Simulation summary

* trigonal Pt3GeBi5 [P31m, #157]: r2SCAN+rVV10 volume 24.7 Å³ per atom